DFT results

Within Meep, on r2SCAN, La₃MgO [Pm3̄m, #221] is found to have an image contrast of the mask's dense lines of 95.4 % and a mask ΔBF between two pitches of 12.1 nm.
Within Meep, on r2SCAN, TiW₇ [Im3̄m, #229] is found to have an image contrast of the mask's dense lines of 90.2 % and a mask ΔBF between two pitches of 11.4 nm.
Within Meep, on r2SCAN, double perovskite La₂CoIrO₆ is found to have an image contrast of the mask's dense lines of 99.9 % and a mask ΔBF between two pitches of 15.3 nm.
Within Meep, on r2SCAN, MnPtZn₂ [Fm3̄m, #225] is found to have an image contrast of the mask's dense lines of 94.4 % and a mask ΔBF between two pitches of 7.5 nm.
Within Meep, on r2SCAN, TiW₃ [Fm3̄m, #225] is found to have an image contrast of the mask's dense lines of 90.1 % and a mask ΔBF between two pitches of 12.1 nm.
SrCo₂B₂ [I4/mmm, #139] was studied in Meep, on r2SCAN, where its image contrast of the mask's dense lines equals 98.9 % and its mask ΔBF between two pitches equals 5.9 nm.
Within Meep, on r2SCAN, Fe₃Ni₁₃ [P6̄m2, #187] is found to have an image contrast of the mask's dense lines of 95.2 % and a mask ΔBF between two pitches of 8.2 nm.
Within Meep, on r2SCAN, Ho₂V₂C₃ [C2/m, #12] is found to have an image contrast of the mask's dense lines of 95.3 % and a mask ΔBF between two pitches of 7.2 nm.